First-principles data

When an ultrathin sheet of ordered GeS0.5Se0.5 in P21/m (2 ML) is calculated with rev-vdW-DF2, the energy of cleavage is 0.48 J m⁻².

We ran r2SCAN+rVV10 on an ultrathin sheet of Ge1 In2 Te4 in R-3m (1-layer-thick film) and found that its energy of cleavage is 0.28 J m⁻².

We ran r2SCAN+D3(BJ) on a sheet of WMoS3Se in Cm (1 layer) and found that its energy of cleavage is 0.45 J m⁻².

We ran PET-OMat-S+D3(BJ) (machine-learned potential) on an ultrathin sheet of S2 W1 in P63/mmc (3 ML) and found that its energy of cleavage is 0.55 J m⁻².

We ran rev-vdW-DF2 on an ultrathin sheet of S4 Sn1 Zr1 in C2/m (2 ML) and found that its energy of cleavage is 0.30 J m⁻².

When an ultrathin sheet of Ge1 Se6 Sn2 in C2/m (2 ML) is calculated with PBE+D3(BJ), the energy of cleavage is 0.39 J m⁻².

We ran PET-OMat-S+D3(BJ) (machine-learned potential) on an ultrathin sheet of Se1 Te1 W1 in P-3m1 (3 ML) and found that its energy of cleavage is 0.59 J m⁻².

We ran PET-OMat-S+D3(BJ) (machine-learned potential) on an ultrathin sheet of Bi1 Sb3 Se2 Te4 in Cm (1-layer-thick film) and found that its energy of cleavage is 0.39 J m⁻².

We ran LDA on a sheet of beta-InSe in P63/mmc (3 layers) and found that its energy of cleavage is 0.15 J m⁻².

We ran PET-OMat-S+D3(BJ) (machine-learned potential) on a sheet of Ga2SeS in R3m (2 layers) and found that its energy of cleavage is 0.31 J m⁻².

We ran LDA on a sheet of ZrTe2 in P-3m1 (1 layer) and found that its energy of cleavage is 0.31 J m⁻².

We ran PBE+D3(BJ) on a sheet of Pt2SSe2Te in P3m1 (3 layers) and found that its energy of cleavage is 0.85 J m⁻².